Calculated properties

When aluminum (111) surface, bare before adsorption, with 21.8 × 10¹⁴ F atoms/cm² adsorbed (in-plane supercell area: 0.83 nm2) is calculated with r2SCAN+rVV10 (remark: a rebuilt layer, which a real surface needn't reach; from a provisional projection), the avg. ICOHP(Al–Al) of intact backbonds before modification (lifted surface Al bound to 4 added F) is -2.22 eV and the average ICOHP per intact back bond to Al on the modified surface (raised surface Al coordinated by 4 added F) is -2.11 eV.
When fluorinated α-Al$_2$O$_3$(0001) with 15.3×10¹⁴ bridging F/cm², after adsorbing 1.5×10¹⁴ HF/cm² (in-plane supercell area: 1.37 nm2) is calculated with r2SCAN+rVV10 (remark: a rebuilt layer, which a real surface needn't reach; from a provisional projection), the average ICOHP of the intact O–Al back bonds before surface modification (lifted surface O bonded to 2 added H) is -4.21 eV and the average ICOHP of the intact O–Al back bonds after modification for a lifted surface O atom bonded to 2 added H is -4.23 eV.
When initially bare NiAl(110), after adsorbing 13.0 N per nm² (0.92 nm² cell) is calculated with r2SCAN+rVV10 (remark: a rebuilt layer, which a real surface needn't reach; from a provisional projection), the initial mean ICOHP of intact Ni–Al backbonds, surface Ni later bonded to 1 added N is -1.34 eV and the final-state average ICOHP of the unbroken back bonds to Al of surface Ni atoms having 1 added N neighbors is -1.26 eV.
We ran r2SCAN+rVV10 on initially clean AlN(10$\bar{1}$0) after adsorption of 13.0 H atoms per nm² (in-plane supercell area: 0.93 nm2) (remark: from a provisional projection) and found that its initial mean ICOHP of intact N–Al backbonds, surface N later bonded to 1 added H is -6.81 eV and its final-state average ICOHP of the unbroken back bonds to Al of surface N atoms having 1 added H neighbors is -5.46 eV.